Calculated properties

Task: estimate the HSE06 result for the scandium–niobium complex (Sc_Zr–Nb_Zr) in baddeleyite (ZrO₂) (q = +1, S = 1/2, approximately C1 symmetry) (remark: a lower, rearranged state exists).
Answer: integrated spin density summed over all Nb sites 0.00 electrons, integrated spin density summed over all O sites 1.04 electrons, integrated spin density summed over all Sc sites -0.01 electrons and integrated spin density summed over all Zr sites -0.03 electrons